Calculated properties

BiSbO₂Se [Cmmm, no. 65], -1.5% biaxial strain in the (001) plane by r2SCAN => lattice parameter a 5.323 angstrom, unit cell dimension b 11.98 angstrom, lattice parameter c 5.478 angstrom, crystallographic density Dx 8.400 g/cm3, average nearest-neighbor distance 2.425 angstrom, shortest Bi–neighbor distance in the first coordination shell 2.354 angstrom
intermetallic Fe₃CoPtNi₇ [Pmmm, no. 47] by MACE-MPA-0 (machine-learned potential) (remark: without LO-TO splitting) => maximum zone-center phonon frequency (no LO-TO splitting) 262 cm⁻¹
InAl₂NSb₂ [Cm, no. 8] by r2SCAN => ΔHf -0.31 eV atom⁻¹
Cu₂ZnSnSSe₃ [P1, no. 1], -0.5% uniaxial strain along [001] by PET-MAD-S 1.6+D3(BJ) (machine-learned potential) => mean atomic volume 21.9 Å³/atom
TaPtS₄ (tantalum platinum sulfide) [P2/m, no. 10], at 0.5 GPa by v2-sregTM => density of states N(E) averaged over approximately EF ± 0.2 eV 0.545 states/eV per atom
HfZrSn2As2 [P4mm] by LDA => density of states N(E) averaged over approximately EF ± 0.2 eV 0.440 states/eV per atom
C₆H₂B₂Cl₂S₄ [P1̄, no. 2], at 2 GPa by rVV10 (remark: doubtful: two programs disagree under rVV10) => effective mass of electrons 1.33 m0
Lu₄PdPtN₄ (lutetium palladium platinum nitride) [Cmmm, no. 65] by PET-OMat-S (machine-learned potential) => G_VRH 91.98 GPa, Young's modulus E in the Hill approximation 230.8 GPa, ν_VRH 0.254, isotropic aggregate VP 4.740 km/s, transverse wave speed cT in a polycrystalline solid 2.720 km/s, θD from the mean sound velocity 372.1 K
BaAl2TiO6 [R-3], R-3 order with 33% unlike pairs by r2SCAN => computed bandgap energy 0.69 eV
intermetallic Ni₂CuSn₄ [R3̄m, no. 166], -1% biaxial strain in the (0001) plane by PET-OMAD-S (machine-learned potential) => mean atomic volume 18.2 Å³/atom
intermetallic NbMoCo₃Al₃ [Pmm2, no. 25] by PBEsol+DMFT => largest screened d-shell local moment in the paramagnetic phase 1.084 μB, largest instantaneous d-shell magnetic moment 1.784 μB, mass enhancement m*/m 2.160
HfZr₂S₄Se₂ [P3̄m1, no. 164] by TASK => effective mass of electrons 0.64 m0